PBEsol run on MgTe in R3m, -1% biaxial strain in the (0001) plane finished: lowest optical-branch frequency at the BZ center (negative for an imaginary mode) = 32.08 cm⁻¹, average κL at 300 K = 7.071 W/(m K), lattice thermal conductivity κ⊥ (normal to c) at 300 K = 6.971 W/(m K), c-axis lattice thermal conductivity at 300 K = 7.271 W/(m K), lattice thermal conductivity (κxx + κyy + κzz)/3 at 300 K with one isotope per element = 7.258 W/(m K)
r2SCAN run on SrCaGaSbO6 in I-4 finished: highest phonon frequency at q = 0 for the cell used in the calculation = 783.2 cm⁻¹